Ti2As [P31m], neutral As vacancy (site 2 of 2), 54-atom cell, As-rich; LDA (remark: doubtful: it includes the strain energy of another functional's geometry); E_form 3.9 eV
TaWCr4 [F-43m, #216], Vac_Cr (q = 0), 24-atom cell, from the pure elements; GGA-PBEsol; E_form 2.3 eV
NbMoCN [P-6m2, #187], Nb_Mo (q = 0), 32-atom cell, from the pure elements; r2SCAN+SOC (remark: doubtful: it includes the strain energy of another functional's geometry); E_form -0.9 eV
Fe6Ge2P [P-62m], neutral Fe vacancy (13-fold site), 27-atom cell, from the pure elements; GGA-PBEsol; E_form 0.5 eV
WPt5 [R32, #155], W_Pt (q = 0) (next to 9 Pt and 3 W), 24-atom cell, Pt-rich; SCAN (remark: doubtful: it includes the strain energy of another functional's geometry); E_form 1.2 eV
TaW4MoN6 [P3m1, #156], Vac_W (q = 0) (site 4 of 4), 48-atom cell, from the pure elements; r²SCAN; E_form 0.6 eV
In3Ga2Al3N8 [Cmm2, #35], Al_Ga (q = 0) (site 1 of 2), 32-atom cell, from the pure elements; GGA-PBEsol; E_form -1.7 eV
TaNiSi [P-62m, #189], Vac_Ta (q = 0), 27-atom cell, from the pure elements; TM (remark: doubtful: it includes the strain energy of another functional's geometry); E_form 2.0 eV
BaZnCr2O8 [R-3, #148], Vac_Ba (q = 0), 48-atom cell, from the pure elements; r2SCAN+rVV10; E_form 11.9 eV
NbMnPd14 [P4/mmm, #123], Vac_Pd (q = 0) (site 2 of 5), 32-atom cell, from the pure elements; r²SCAN; E_form 1.3 eV
Ga5AlN3P3 [Cm, #8], H_i (q = 0), 36-atom cell, from the pure elements; r²SCAN; E_form 1.9 eV
BaAg10Zn2 [P-1], neutral Zn vacancy, 26-atom cell, from the pure elements; optB86b-vdW (remark: doubtful: it includes the strain energy of another functional's geometry); E_form 1.0 eV
Pt4AuZn10 [C2/m], neutral Zn interstitial, 45-atom cell, from the pure elements; r2SCAN+SOC (remark: doubtful: it includes the strain energy of another functional's geometry); E_form -0.6 eV
UPS [P4/nmm], neutral P-on-S antisite, 24-atom cell, from the pure elements; r²SCAN (remark: doubtful: it includes the strain energy of another functional's geometry); E_form 1.5 eV
V6RuPd [Pm-3], neutral Ru vacancy, 32-atom cell, from the pure elements; PET-OMat-S (machine-learned potential); E_form 3.6 eV
HfZr3O8 [C222, #21], Vac_Zr (q = 0) (site 1 of 2), 36-atom cell, from the pure elements; HSE; E_form 18.7 eV
Sr3Al2SnGe [Imm2], neutral Ge vacancy, 35-atom cell, from the pure elements; r2SCAN+rVV10 (remark: doubtful: it includes the strain energy of another functional's geometry); E_form 2.8 eV
HfNi4P2 [P42/mnm, #136], Vac_P (q = 0), 28-atom cell, from the pure elements; r2SCAN+rVV10; E_form 3.5 eV
LaFeSi3 [I4mm, #107], Fe_i (q = 0), 25-atom cell, from the pure elements; HSE (remark: doubtful: it includes the strain energy of another functional's geometry); E_form 1.5 eV
Sn7Ge2Si7 [P2, #3], Sn_Ge (q = 0), 32-atom cell, from the pure elements; r²SCAN; E_form 0.1 eV
Y3IrNi2Al3 [P31m, #157], Al_i (q = 0), 27-atom cell, from the pure elements; PET-OMat-S (machine-learned potential) (remark: doubtful: a label or description may not fit the structure that was computed); E_form 1.0 eV
Ta2W9Mo [I4/mmm, #139], Vac_W (q = 0) (site 1 of 4), 24-atom cell, from the pure elements; SevenNet-0 (machine-learned potential); E_form 2.3 eV
Sc8InS4 [I4/m, #87], Vac_Sc (q = 0) (site 1 of 2), 26-atom cell, from the pure elements; MACE-MPA-0 (machine-learned potential); E_form 1.4 eV
Ge7Si4C [Cm, #8], Ge_Si (q = 0) (site 4 of 4), 36-atom cell, from the pure elements; LDA (remark: doubtful: it includes the strain energy of another functional's geometry); E_form -0.1 eV
TaMo15 [Pm-3m, #221], H_i (q = 0), 32-atom cell, Ta-rich; r2SCAN+SOC (remark: doubtful: it includes the strain energy of another functional's geometry); E_form 0.5 eV
Ti2AlC [R3m, #160], Vac_Al (q = 0), 64-atom cell, from the pure elements; GGA-PBEsol; E_form 2.8 eV
InGa5P6 [P2, #3], In_Ga (q = 0) (site 1 of 3), 24-atom cell, from the pure elements; LDA (remark: doubtful: it includes the strain energy of another functional's geometry); E_form 0.5 eV
InGa6As3Sb4 [Imm2, #44], Vac_Ga (q = 0) (site 4 of 6), 28-atom cell, from the pure elements; LDA (remark: doubtful: it includes the strain energy of another functional's geometry); E_form 3.2 eV
Zn2SnSi2O8 [C2/m], neutral Zn-on-Si antisite, 26-atom cell, from the pure elements; HSE (remark: doubtful: it includes the strain energy of another functional's geometry); E_form 7.4 eV
InGa5P4As2 [Cm], neutral As-on-P antisite (site 3 of 4), 36-atom cell, from the pure elements; HSE (remark: doubtful: it includes the strain energy of another functional's geometry); E_form 0.1 eV
La2SbTe3 [P4/nmm, #129], Sb_Te (q = 0) (site 2 of 3), 24-atom cell, from the pure elements; r²SCAN (remark: doubtful); E_form 1.8 eV
Ca5Y3S8 [R-3m, #166], Vac_Y (q = 0), 32-atom cell, from the pure elements; r²SCAN (remark: doubtful); E_form 1.9 eV